1. InGaSeTe, sheet, two layers, turned 180°, Se over Te: PBE+D3(BJ) (remark: doubtful: the gap is so narrow that the bands may be crossed or inverted) computed minimum vertical band gap 0.132 eV
2. TaNbSeSTe2 in P3m1, trigonal, 2/2 superlattice: r2SCAN+D3(BJ) heat of formation -0.76 eV/atom